First-principles data

We ran HSE06 (relaxed in HSE06) + transition-state theory with r²SCAN prefactors on oxygen vacancy, amorphous InGaZnO<sub>4</sub>, 3 K/ps cooling (averaged across sites) (remark: a learned potential made the glass; not checked against measurements) and found that its log10 of the lowest-barrier hop's rate per second (charge +2, the vacancy moves, at 100 °C) is 3.7, its log10 of the lowest-barrier hop's rate per second (charge +2, the vacancy moves, at 250 °C) is 6.4 and its log10 of the lowest-barrier hop's rate per second (charge +2, the vacancy moves, at 400 °C) is 7.8.
We ran HSE06 + transition-state theory with r²SCAN prefactors on an O vacancy holding one H in amorphous In-Ga-Zn oxide (In:Ga:Zn = 5:1:6) (mean over sites) (remark: a learned potential made the glass; not checked against measurements; in r2SCAN it would probably ionise first at some sites) and found that its log10 of the lowest-barrier hop's rate per second (charge +1, H moves among the metals, at 100 °C) is -5.6, its log10 of the lowest-barrier hop's rate per second (charge +1, H moves among the metals, at 250 °C) is -0.3 and its log10 of the lowest-barrier hop's rate per second (charge +1, H moves among the metals, at 400 °C) is 2.7.
When two H trapped at one O vacancy in amorphous In–Ga–O with an In:Ga cation ratio of 1:2 (averaged across sites) is calculated with DD-PBE0 + transition-state theory with r²SCAN prefactors (remark: a learned potential made the glass; not checked against measurements; a larger cell would probably lower r2SCAN's barrier at some sites), the log10 of the lowest-barrier hop's rate per second (charge 0, from two H on metals to one H on metal and a hydroxyl, at 100 °C) is -3.9, the log10 of the lowest-barrier hop's rate per second (charge 0, from two H on metals to one H on metal and a hydroxyl, at 250 °C) is 1.0 and the log10 of the lowest-barrier hop's rate per second (charge 0, from two H on metals to one H on metal and a hydroxyl, at 400 °C) is 3.7.
We ran HSE06 + transition-state theory with r²SCAN prefactors on an interstitial H2 molecule in amorphous In-Ga-Zn oxide (In:Ga:Zn = 1:3:6) (mean over sites beside voids) (remark: a learned potential made the glass; not checked against measurements) and found that its log10 of the lowest-barrier hop's rate per second (charge 0, from H2 to one H on metal and a hydroxyl, at 100 °C) is 5.5, its log10 of the lowest-barrier hop's rate per second (charge 0, from H2 to one H on metal and a hydroxyl, at 250 °C) is 7.2 and its log10 of the lowest-barrier hop's rate per second (charge 0, from H2 to one H on metal and a hydroxyl, at 400 °C) is 8.2.